At the PBEsol+U level, tetragonal CsRb<sub>2</sub>MnO<sub>4</sub> in #82 shows a magnetic moment of 0.25 μB per atom. At the LDA (VWN) level, cubic MnPd<sub>2</sub>Li in #225 shows a magnetic moment of 1.10 μB per atom. At the PBEsol level, monoclinic FeBi<sub>2</sub>F<sub>8</sub> in #12 (+1.5% equibiaxial strain in (001), other strain components zero) shows a magnetic moment of 0.36 μB per atom. At the r2SCAN level, tetragonal Cs<sub>2</sub>FeBrF<sub>6</sub> in #139 shows a magnetic moment of 0.50 μB per atom. At the r2SCAN level, tetragonal Lu<sub>3</sub>TiO in #123 (using the Gd<sub>3</sub>TiO cell parameters) shows a magnetic moment of 0.61 μB per atom. According to PBEsol, tetragonal Fe<sub>5</sub>Ir<sub>4</sub> in #139 (sheared by +2.4% between the [110] and [001] axes) (remark: not the ground state) has a magnetic moment of 0.85 μB per atom. According to HSE06, monoclinic Na<sub>3</sub>Mn<sub>2</sub>BiO<sub>6</sub> in #12 has a magnetic moment of 0.00 μB per atom. According to PBEsol, tetragonal Cu<sub>6</sub>Fe<sub>2</sub>GeS<sub>8</sub> in #115 (remark: not the ground state) has a magnetic moment of 0.29 μB per atom. At the AM05 level, hexagonal ZrFe<sub>2</sub>Sb in #194 (remark: not the ground state) shows a magnetic moment of 0.55 μB per atom. According to HSE12, Y6FeBi2 in P-62m has a magnetic moment of 0.09 μB per atom. At the TM level, weberite-type Gd<sub>3</sub>NbO<sub>7</sub> in #20 (sheared by +1.5% between the [010] and [100] axes) shows a magnetic moment of 1.91 μB per atom. At the r2SCAN level, orthorhombic NbCo<sub>6</sub>Ti<sub>5</sub> in #65 (under 2 GPa pressure) shows a magnetic moment of 0.54 μB per atom. According to WC, orthorhombic Co<sub>4</sub>SiGe in #26 has a magnetic moment of 0.18 μB per atom. According to LDA, tetragonal NpMn<sub>2</sub>Si<sub>2</sub> in #123 has a magnetic moment of 0.64 μB per atom. At the PBEsol level, tetragonal Fe<sub>7</sub>Pt<sub>2</sub>Co<sub>5</sub> in #123 shows a magnetic moment of 2.02 μB per atom. At the r2SCAN level, tetragonal Hf<sub>4</sub>CrC<sub>2</sub>N<sub>3</sub> in #107 (using the Ti<sub>4</sub>CrC<sub>2</sub>N<sub>3</sub> cell parameters) shows a magnetic moment of 0.21 μB per atom. According to r2SCAN, tetragonal PdNi<sub>2</sub>In in #123 has a magnetic moment of 0.20 μB per atom. At the LDA level, tetragonal U<sub>2</sub>Ni<sub>2</sub>In in #127 ((001) in-plane biaxial strain of +2.4%) shows a magnetic moment of 0.42 μB per atom. At the HSE06 level, tetragonal SrFeAlSe<sub>4</sub> in #125 (under 3 GPa pressure) shows a magnetic moment of 0.71 μB per atom. According to GAM, MnAlSn in P4/nmm (spins parallel) has a magnetic moment of 1.01 μB per atom. According to r2SCAN, Hf2Pt2Co2ZnGa in P-4m2 has a magnetic moment of 0.38 μB per atom. According to r2SCAN, monoclinic Cs<sub>4</sub>IrS<sub>4</sub> in #12 (under uniaxial strain of +1.5% in the [100] direction) (remark: not the ground state) has a magnetic moment of 0.33 μB per atom. At the vdW-DF2 level, orthorhombic Sc<sub>3</sub>Mn<sub>2</sub>PtGe<sub>3</sub> in #38 (FM) shows a magnetic moment of 0.53 μB per atom. According to r2SCAN, hexagonal Fe<sub>2</sub>GaC in #187 ((10-10) in-plane biaxial strain of -1%) has a magnetic moment of 0.00 μB per atom. According to optB88-vdW, Cs3RhO4 in I4/mmm has a magnetic moment of 0.25 μB per atom. According to r2SCAN, cubic Rb<sub>2</sub>MnFeC<sub>6</sub>N<sub>6</sub> in #225 has a magnetic moment of 0.06 μB per atom. At the r2SCAN level, tetragonal FePt<sub>2</sub>Ni in #123 (+1.5% equibiaxial strain in (001), other strain components zero) shows a magnetic moment of 1.30 μB per atom. According to PBEsol, ReFe4Co4Ni in P4mm has a magnetic moment of 1.72 μB per atom. At the PBEsol level, triclinic Ca<sub>2</sub>AlCrF<sub>10</sub> in #2 (under 6 GPa pressure) shows a magnetic moment of 0.21 μB per atom. At the TASK level, tetragonal Sr<sub>2</sub>CrTaO<sub>6</sub> in #87 (remark: not the ground state) shows a magnetic moment of 0.30 μB per atom. According to PBEsol, USn2 in Cmmm has a magnetic moment of 0.80 μB per atom. According to PBEsol, orthorhombic PuIn<sub>2</sub> in #65 (+2.25% equibiaxial strain in (100), other strain components zero) (remark: not the ground state) has a magnetic moment of 0.00 μB per atom.